First-principles data

Compound	Space group	System	Theory	Remark	Result
amorphous InZnO_x (In/Zn = 1/3)	-	Zn atom (with a share of the trapped electrons; neighbours O at 1.91, 2.03 and 2.17 Å; nearest metal Zn at 2.55 Å; 1.9 Å from the defect) at an O vacancy holding one H (charge -1; as H on metal; the missing O was bonded to 1 In and 3 Zn; nearest metals Zn at 1.9 Å, Zn at 2.1 Å, Zn at 2.1 Å, In at 2.2 Å and Zn at 3.1 Å)	HSE06 on r²SCAN geometries	such values missed their lab check; a learned potential made the glass; it may ionize in a larger cell; metals trap two of the electrons, and in HSE06 such forms are almost never as stable as charge +1	⁶⁷Zn quadrupole coupling constant (C_Q) -25.5 MHz; quadrupolar asymmetry 0.72
gaseous Mo(C2H5)Cp(CO)3	-	-	ωB97X-D3(BJ)	-	μ_tot 3.50 D
non-crystalline In–Ga–Zn oxide with [In]:[Ga]:[Zn] = 1:4:1	-	Ga atom (with a share of the trapped electrons; neighbours O at 1.83, 1.88 and 1.94 Å; nearest metal Zn at 2.40 Å; 1.74 Å from the defect) at an O vacancy (charge 0; the missing O was bonded to 1 Ga and 2 Zn; nearest metals Zn at 1.5 Å, Ga at 1.7 Å, Zn at 1.9 Å, Ga at 3.2 Å and In at 3.6 Å)	r2SCAN meta-GGA	not checked against measurements; a learned potential made the glass; includes a lasting rearrangement of the glass; with the core hole its sign may differ	ΔEB(Ga 1s, initial state) with respect to the pristine-film Ga average 0.00 eV; initial-state Ga 1s core-level binding energy shift relative to the same atom in the defect-free structure 0.46 eV
In on Hf's site near the interface of amorphous HfO2 on amorphous In3GaZn2O8	-	2.1 Å into the amorphous HfO2 from interface 2, at a site bonded to 7 O	HISS	one site in one model; a metastable level in HSE06; the same calculation in HSE06 missed its lab check	(0/-1) charge transition level above the a-In3GaZn2O8 VBM 1.06 eV
excess Mo atom in non-crystalline La2Si2O7	-	charge state q = +3, lowest-energy site per supercell, averaged over supercells	r2SCAN meta-GGA	a learned potential made the glass	electrons lost by Mo according to Bader charge analysis 1.81 e; net spin moment 2 μB
clean h-La2O3(0001)	-	reaction LaCl3(NH3)* + 3 H* (on O) → La vacancy holding 3 H + LaCl3(NH3)(g) at a top La atom (originally bonded to 6 O), 1.20 nm² supercell	RPBE//r²SCAN+rVV10	not checked against measurements; a state may be metastable; the last uptake includes an O atom's return to its site	etch product desorption energy 1.78 eV
SrO-ended tetragonal SrTiO3(001) after HBr adsorption at 9.9 per nm² on the bare surface	-	removal of one surface atom as H2O(g), 1.21 nm² supercell	r²SCAN+rVV10	not checked against measurements; a lower structure may exist; a rebuilt layer, which a real surface needn't reach; an upper bound	energy cost of removal at the easiest site found, with any ligands abstracted from the surface 1.88 eV
amorphous GaZnO_x (Ga/Zn = 1/5)	-	O atom (bonded to 1 Ga and 3 Zn; 3.36 Å from the defect) (the higher in coupling of 2 such) at an O vacancy (charge +2; the missing O was bonded to 2 Ga and 1 Zn; nearest metals Ga at 1.9 Å, Zn at 2.2 Å, Zn at 3.3 Å, Zn at 3.5 Å and Zn at 3.5 Å)	r2SCAN meta-GGA	such values missed their lab check; a learned potential made the glass; includes a lasting rearrangement of the glass	¹⁷O NMR quadrupolar coupling parameter C_Q 2.47 MHz; quadrupolar asymmetry 0.71
step MoOCl4* + Si* → MoOCl3* + SiCl* on Si-terminated Mo3Si(110) at a pre-existing Si coverage of 8.9 per nm²	-	supercell area of 1.35 nm²	r²SCAN+rVV10//rev-vdW-DF2	the same calculation in rev-vdW-DF2 missed its lab check on clean surfaces' barriers; an adsorbed state may be short-lived; it may split as it lands; only an estimate, as no saddle converged	activation energy relative to the separately adsorbed reactants 0.21 eV
RhSi	Pnma	Zr substituting for Si	r2SCAN meta-GGA	not checked against measurements	solution energy of Zr relative to bulk Zr and bulk Si 1.47 eV
gaseous GaMe2(NH3)	-	name: amminedimethylgallium	binary-encounter-Bethe (BEB) theory on Hartree-Fock orbitals with an ωB97M-V threshold	this method missed its lab check	maximum total EI cross section 13.0 Å²
HfSiO4	I41/amd	complex formed by B substituting for Si and N substituting for O, charge -1, spin 1/2, about Cs symmetry, nucleus: O with 1 Si at 1.62 Å and 2 Hf at 2.11 to 2.25 Å, 2.88 Å from the atom with the most spin, mean of 2 alike	r²SCAN on HSE06 geometries	the sign means little, as η is near 1	nuclear quadrupole coupling constant of ¹⁷O 2.30 MHz